When CH3CHOH* on Ru(0001) is calculated with r2SCAN+rVV10//rev-vdW-DF2 (remark: the same calculation in rev-vdW-DF2 missed its lab check), the formation energy (against CH4(g), H2O(g) and H2(g)) is 1.24 eV.
When MoI adsorbed on Mo(111) is calculated with rev-vdW-DF2 (remark: this method missed its lab check), the formation energy (against Mo(s), HI(g) and H2(g)) is -2.34 eV.
We ran HSE06 on N on O's site in amorphous InGaZnO4 (at an O site originally bonded to Ga at 1.85 Å, Ga at 1.86 Å, Zn at 2.11 Å, Fermi level at the conduction band minimum, against ½N2 and ½O2) (remark: a learned potential made the glass; not checked against measurements, and a related check on crystals missed; one site in one model) and found that its formation energy (charge -1) is 3.69 eV.